{"formula": "periclase (MgO)", "case": "interstitial hydrogen atom next to aluminum replacing magnesium (H_i–Al_Mg), charge +1, spin 1/2, about Cs symmetry, nucleus: Mg with 1 H at 1.91 Å and 6 O at 2.08 to 2.18 Å, 1.91 Å from the atom with the most spin", "xc": "r2SCAN on HSE06 geometries", "remark": "this charge is never the stable one", "e²qQ/h for ²⁵Mg [MHz]": -0.82, "local spin population from Voronoi analysis [electrons]": -0.003}